crystal	space group	method	result
ZnCuCr4Se8	F-43m	GGA-PBEsol	density 5.854 g/cc; avg. NN distance r$_{NN}$ 2.417 angstrom; lattice parameter a 10.32 angstrom; average distance between Cu and its 4 nearest neighbours 2.368 angstrom; average distance between Zn and its 4 nearest neighbours 2.415 angstrom
K$_{2}$Rh$_{2}$Se$_{3}$S	#8	HSE	density 5.167 g/cc; avg. NN distance r$_{NN}$ 2.650 angstrom; lattice parameter a 15.83 angstrom; lattice constant b 3.772 angstrom; length of lattice vector c 6.530 angstrom; lattice parameter β (conventional cell) 114.3 degrees
TlIn$_{2}$WO$_{3}$F$_{3}$	#146	r²SCAN	density 6.750 g/cc; avg. NN distance r$_{NN}$ 2.153 angstrom; lattice parameter a 6.662 angstrom; length of lattice vector c 13.88 angstrom; average distance between Tl and its 6 nearest neighbours 2.815 angstrom; average distance between In and its 6 nearest neighbours 2.767 angstrom
Sc$_{4}$SiGe$_{3}$O$_{14}$	#166	r²SCAN	density 4.961 g/cc; avg. NN distance r$_{NN}$ 1.898 angstrom; lattice parameter a 6.755 angstrom; length of lattice vector c 16.51 angstrom; average distance between Si and its 6 nearest neighbours 1.784 angstrom; average distance between Ge and its 6 nearest neighbours 1.875 angstrom
V$_{5}$InB$_{2}$	#71	r²SCAN	density 6.328 g/cc; avg. NN distance r$_{NN}$ 2.227 angstrom; lattice parameter a 3.245 angstrom; lattice constant b 5.619 angstrom; length of lattice vector c 11.26 angstrom; average distance between B and its 7 nearest neighbours 2.179 angstrom
Ba$_{4}$Zn$_{3}$CdO$_{4}$S$_{4}$	#8	GGA-PBEsol	density 5.053 g/cc; avg. NN distance r$_{NN}$ 2.207 angstrom; lattice parameter a 25.03 angstrom; lattice constant b 4.072 angstrom; length of lattice vector c 7.056 angstrom; lattice parameter β (conventional cell) 106.4 degrees
Zr$_{4}$Co$_{3}$Rh$_{3}$Ni$_{6}$	#69	GGA-PBEsol	density 9.449 g/cc; avg. NN distance r$_{NN}$ 2.609 angstrom; lattice parameter a 7.534 angstrom; lattice constant b 7.598 angstrom; length of lattice vector c 14.77 angstrom; average distance between Rh and its 12 nearest neighbours 2.686 angstrom
Hg$_{2}$MgCd$_{5}$Te$_{8}$	#6	GGA-PBEsol	density 6.093 g/cc; avg. NN distance r$_{NN}$ 2.806 angstrom; lattice parameter a 7.947 angstrom; lattice constant b 4.602 angstrom; length of lattice vector c 15.21 angstrom; lattice parameter β (conventional cell) 100.1 degrees